Simulation summary

Re on Mo's site in free-standing monolayer MoS2 (2H) under 2% biaxial tension by HSE06 (remark: depends on the cell's size; a hybrid suits the metal reservoir poorly; not checked against measurements) => formation energy of the neutral defect relative to bulk hcp Re and bulk bcc Mo 1.76 eV
substitutional niobium on the tungsten sublattice of a suspended 2H-WS2 monolayer at 2% compressive biaxial strain by r2SCAN+rVV10 (remark: depends on the cell's size; a carrier spreads over the cell; a lower bound, as the guest's own compounds aren't counted; not checked against measurements) => energy of formation when neutral, tungsten-rich, taking niobium from its bcc crystal -0.44 eV, energy of formation when neutral, sulfur-rich, taking niobium from its bcc crystal -2.94 eV
cross-layer Cl_SeV_Se complex in suspended monolayer 2H-WSe2 by rev-vdW-DF2 (remark: not checked against measurements) => formation energy of the neutral defect relative to gas-phase Cl2 and solid Se 3.10 eV